Calculated properties

compound & space group & case & functional & remark & quadrupole coupling eQVzz/h of ⁷³Ge [MHz] & net spin on the atom (in its Voronoi cell) [electrons] \\
\hline
alpha-quartz GeO2 & P3121 & S on O's site, charge +1, spin 1/2, about C1 symmetry, nucleus: Ge with 3 O at 1.72 Å and 1 S at 2.26 Å, 2.26 Å from the atom with the most spin, mean of 2 alike & r²SCAN on HSE06 geometries & a lower, rearranged state exists & -44.6 & -0.005 \\